{"formula": "clean (111) surface of rhodium", "case": "surface Rh atom (bonded to 9 Rh, and to C of the adsorbate; 0.1 Å above the adsorbate-free surface's top heavy atom) beside intact adsorbed acetone, adsorbed at an areal density of 1.01/nm²", "xc": "r2SCAN ΔSCF on r2SCAN+rVV10 geometries", "Rh 3d5/2 core-level binding energy (CLBE, Fermi-level reference, aligned to one measured peak) [eV]": 306.97, "Rh 3d5/2 CLS relative to the substrate component [eV]": -0.25, "Rh 3d5/2 CLS in the initial-state approximation, relative to the substrate peak [eV]": -0.51, "final-state contribution to the Rh 3d5/2 core-level shift relative to the substrate peak [eV]": 0.26}